Computed values

At the r2SCAN+rVV10 level, the reaction Si-C + H2S → Si-SH + H-C of one molecule with one Si-C bond in amorphous SiOCN with 11 at.% H (Si40O40N18C10H14 model) (at one 1.88 Å bond picked as typical, with the attacked Si bonded to 2 O, 1 N and 1 C, and the leaving C to 2 H and 2 Si at angles of 106°, 106° and 129° to the bond, with the molecule beside it, before it reacts) (remark: the glass is a bond-switching model) shows a net Bader charge of the silicon atom under attack of 3.10 e, an atoms-in-molecules (AIM) net charge of the leaving carbon of -1.48 e, a Bader charge on the S atom of the molecule of 0.09 e and a partial charge (Bader) on the transferred H of -0.02 e.
According to r2SCAN+rVV10, the reaction Si-N + HCl → Si-Cl + H-N of one molecule with one Si-N bond in a-Si2N2O (at one 1.87 Å bond picked for a low product, with the attacked Si bonded to 1 O and 3 N, and the leaving N to 3 Si at angles of 89° and 153° to the bond, with the molecule beside it, before it reacts) (remark: a learned potential made the glass) has a net Bader charge of the silicon atom under attack of 3.10 e, an atoms-in-molecules (AIM) net charge of the leaving nitrogen of -2.27 e, a Bader charge on the Cl atom of the molecule of -0.35 e and a partial charge (Bader) on the transferred H of 0.31 e.